Simulation summary

- layered hexagonal phase of Al0.67Sc0.33N with an yttrium cation fraction of 16.7%, constrained to stay flat, film constrained in plane to the (0001) net of the wurtzite phase, equibiaxial strain +3%, alloy modeled by one Al24Sc16Y8N48 SQS: r²SCAN (remark: not checked against measurements) energy relative to the wurtzite film 75.6 meV per formula unit
- layered hexagonal phase of ZnO with a beryllium cation fraction of 8.33%, constrained to stay flat, film constrained in plane to the (0001) net of the wurtzite phase, equibiaxial strain -1%, alloy modeled by one Zn44Be4O48 SQS: HSE06 on r2SCAN+rVV10 geometries (remark: not checked against measurements) energy relative to the wurtzite film 303.1 meV per formula unit
- GaN in the flat-layer P6_3/mmc-type hexagonal structure (planarity imposed), with Zn on 16.7% and Ti on 16.7% of cation sites, film constrained in plane to the (0001) net of the wurtzite phase, equibiaxial strain 0%, alloy modeled by one Ga32Zn8Ti8N48 SQS: LDA (remark: not checked against measurements) energy relative to the wurtzite film 402.2 meV per formula unit
- layered hexagonal (held flat) GaN with In on 8.33% of the cation sites, clamped to the wurtzite phase's (0001) plane at -2% biaxial strain, one quasi-random Ga44In4N48 cell: LDA (remark: not checked against measurements) energy relative to the wurtzite film 665.8 meV per formula unit
- layered hexagonal phase of ZnO with a calcium cation fraction of 8.33%, constrained to stay flat, film constrained in plane to the (0001) net of the wurtzite phase, equibiaxial strain -1%, alloy modeled by one Zn44Ca4O48 SQS: HSE06 on r2SCAN+rVV10 geometries (remark: not checked against measurements) energy relative to the wurtzite film 330.2 meV per formula unit
- Hf-doped layered hexagonal AlN with charge-compensating cation vacancies (Hf on 6.25%, vacancies on 2.08% of cation sites), layers held flat, film constrained in plane to the (0001) net of the wurtzite phase, equibiaxial strain -3%, alloy modeled by one Al44Hf3N48 SQS: HSE06 on r2SCAN+rVV10 geometries (remark: not checked against measurements) energy relative to the wurtzite film 575.2 meV per formula unit
- Si-doped layered hexagonal Al0.75Sc0.25N with charge-compensating cation vacancies (Si on 6.25%, vacancies on 2.08% of cation sites), layers held flat, film constrained in plane to the (0001) net of the wurtzite phase, equibiaxial strain +1%, alloy modeled by one Al32Sc12Si3N48 SQS: r²SCAN (remark: not checked against measurements) energy relative to the wurtzite film 234.4 meV per formula unit
- AlN in the flat-layer P6_3/mmc-type hexagonal structure (planarity imposed), with Mg on 16.7% and Zr on 16.7% of cation sites, film constrained in plane to the (0001) net of the wurtzite phase, equibiaxial strain -1%, alloy modeled by one Al32Mg8Zr8N48 SQS: LDA (remark: not checked against measurements) energy relative to the wurtzite film 285.7 meV per formula unit
- AlN in the flat-layer P6_3/mmc-type hexagonal structure (planarity imposed), with Ca on 16.7% and Ti on 16.7% of cation sites, film constrained in plane to the (0001) net of the wurtzite phase, equibiaxial strain 0%, alloy modeled by one Al32Ca8Ti8N48 SQS: r2SCAN+rVV10 (remark: not checked against measurements) energy relative to the wurtzite film 334.4 meV per formula unit
- layered hexagonal (held flat) GaN with Zn on 8.33% of the cation sites and Ti on 8.33% of the cation sites, clamped to the wurtzite phase's (0001) plane at +2% biaxial strain, one quasi-random Ga40Zn4Ti4N48 cell: GGA-PBEsol (remark: not checked against measurements) energy relative to the wurtzite film 350.3 meV per formula unit
- AlN in the flat-layer P6_3/mmc-type hexagonal structure (planarity imposed), with Zn on 16.7% and Zr on 16.7% of cation sites, film constrained in plane to the (0001) net of the wurtzite phase, equibiaxial strain +3%, alloy modeled by one Al32Zn8Zr8N48 SQS: r2SCAN+rVV10 (remark: not checked against measurements) energy relative to the wurtzite film 149.9 meV per formula unit
- layered hexagonal (held flat) AlN with Mg on 8.33% of the cation sites and Hf on 8.33% of the cation sites, clamped to the wurtzite phase's (0001) plane at -1% biaxial strain, one quasi-random Al40Mg4Hf4N48 cell: LDA (remark: not checked against measurements) energy relative to the wurtzite film 367.7 meV per formula unit
- GaN in the flat-layer P6_3/mmc-type hexagonal structure (planarity imposed), with Ca on 8.33% and Si on 8.33% of cation sites, film constrained in plane to the (0001) net of the wurtzite phase, equibiaxial strain -2%, alloy modeled by one Ga40Ca4Si4N48 SQS: r²SCAN (remark: not checked against measurements) energy relative to the wurtzite film 616.3 meV per formula unit